Task: estimate the r2SCAN result for monoclinic Pd$_3$Au$_2$Cd [C2/m, #12].
Answer: mass density 13.91 g/cm³, energy relative to competing phases -7 meV per atom, cohesive energy E$_c$ 3.65 eV/atom and total density of states (TDOS) at E$_F$ 0.24 per eV per atom

Q: What does r2SCAN give for cubic YAu$_2$Al [Fm-3m, #225]?
A: The theoretical energy gap is 0.0 eV.

Q: What does PBEsol give for Re2OsC [P-6m2]?
A: The mass density is 19.81 g/cm³, the energy relative to competing phases is 27 meV per atom and the total density of states (TDOS) at E$_F$ is 0.39 per eV per atom.

Task: estimate the r²SCAN+rVV10 result for cubic ordered Ga$_{0.25}$Al$_{0.75}$Sb [P-43m, #215] (temperature: 300).
Answer: κ$_L$ along c at 300 K (r2SCAN-BTE) 41.29 W/m-K

Q: What does r2SCAN give for cubic CaPd$_3$Se$_4$ [Pm-3n, #223]?
A: The rigidity modulus is 23 GPa and the modulus of elasticity is 64 GPa.

Task: estimate the r²SCAN+U result for GaCrVO4F [C2/m].
Answer: largest local moment 2.45 Bohr magnetons, magnetization 0.00 T and ferromagnetic stabilization energy relative to the lowest competing magnetic order -1 meV per magnetic atom

Q: What does Slack's formula on r²SCAN's elastic constants give for tetragonal Cs$_2$PbGe [P-42c, #112]?
A: The phonon thermal conductivity at T = 300 K (Slack model) is 0.1 W/m-K.

Q: What does G0W0 from r²SCAN (with r²SCAN's spin-orbit coupling added) give for orthorhombic InAs [Pbam, #55]?
A: The theoretical lowest direct energy gap at the G0W0 level including spin–orbit interaction is 0.34 eV and the theoretical minimum direct gap minus fundamental gap from G0W0 with spin-orbit coupling is 0.00 eV.